[transition-state theory on rev-vdW-DF2//r2SCAN+rVV10] hydroxylated α-cristobalite SiO2(101) with 4.9 single silanols per nm², reaction O-Ni(C5H5)* + H2S → O-Ni(SH)* + CpH (co-reactant's ligand exchange; following O-H* + NiCp2 → O-Ni(C5H5)* + CpH; the grafted Ni is bonded to one O of the surface), 1.63 nm² surface cell (remark: r2SCAN+rVV10 missed its lab check on barriers; a spin crossing wasn't calculated; the products lie above the transition state): log10 of the rate constant in s⁻¹ from the adsorbed state at 300 °C = 5.5, log10 of the rate constant in s⁻¹ from the adsorbed state at 400 °C = 6.6
[transition-state theory on r2SCAN+rVV10] a-Si3N4 with coverages of 4.3 nm⁻² for F and 4.3 nm⁻² for NH, etch step (*N)2(*NH)SiF + HF(g) + NH3(g) → (*N)(*NH)SiF2 + *NH + NH3(g) (HF breaking the Si-N back bond (to *N), with NH3 as the proton's relay), Si site with initial bond lengths Si-F 1.59 Å and Si-N 1.69, 1.80, 1.84 Å, breaking the 1.84 Å bond, 1.16 nm² cell (remark: this method missed its lab check on barriers; its edge-sharing tetrahedra may be unusually reactive; one patch of a glass that a learned potential made; one site of one small amorphous model; the surface is metastable, as it has a lower form): log10 of the rate constant in s⁻¹ for reaction from the adsorbed state at 25 °C = 6.3, log10 of the rate constant in s⁻¹ for reaction from the adsorbed state at 250 °C = 8.9, log10 of the rate constant in s⁻¹ for reaction from the adsorbed state at 600 °C = 10.3